## rhombohedral AlSnS₂ (112̄0) (space group R3̄m, #166), 5.2 Å thin film
r2SCAN meta-GGA results
work function: 5.21 eV

## trigonal RbPtO₆I (space group P312, #149)
HSE06 hybrid DFT results
volume: 16.5 Å³ per atom

## Ca4La2As3O2 (space group I4/mmm), neutral O interstitial, 44-atom cell
r2SCAN meta-GGA results
largest shift of a host atom: 0.269 Å

## orthorhombic PtPdGe₂ (space group Pmn2₁, #31)
GGA-PBEsol results
transverse speed of sound in a polycrystal: 2.281 km/s
elastic Debye temperature: 302.1 K

## antifluorite magnesium silicide, S-on-Si substitution (S_Si), 1 of 16 replaced
MACE-MPA-0 (machine-learned potential) results
substitution energy: -1.68 eV

## monoclinic BaBiO3 (space group C2/m), Mn substituting for Bi (site 1 of 2), 1 in 6
r2SCAN meta-GGA results
remark: doubtful: it includes the strain energy of another functional's geometry
substitution energy: -2.06 eV

## triclinic HgZn₃SSe₃ (space group P1, #1), Cl-on-Se substitution (Cl_Se) (next to 4 Zn), 1 of 12 replaced
r2SCAN meta-GGA results
remark: doubtful: the cells may differ in a second way, such as a distortion that only some of them made, so their differences needn't come from the stated change
mean distance from the doped site to its 4 nearest neighbours: 2.755 Å

## cubic magnesium sulphide (space group F4̄3m, #216)
PET-OMat-S (machine-learned potential) results
longitudinal speed of sound in a polycrystal: 6.337 km/s
transverse speed of sound in a polycrystal: 3.107 km/s
elastic Debye temperature: 364.8 K

## triclinic Pb₂AuI₇ (space group P1̄, #2), neutral Pb vacancy (V_Pb), 30-site supercell, all Δμ = 0 relative to the elemental phases
GGA-PBEsol results
formation energy: 2.92 eV

## HfPt2Si2 (space group I4/mmm), (100) surface, 7.9 Å film
HSE06 hybrid DFT results
work function: 4.80 eV

## Nb3MoRu (space group C2/c), V substituting for Mo, 1 in 6
HSE06 hybrid DFT results
substitution energy: 0.13 eV

## trigonal Ca₄Mg₃H₁₄ (space group P31m, #157), neutral Ca vacancy (V_Ca) (site 2 of 2), 63-site supercell, all Δμ = 0 relative to the elemental phases
rSCAN results
remark: doubtful: it includes the strain energy of another functional's geometry
formation energy: 7.26 eV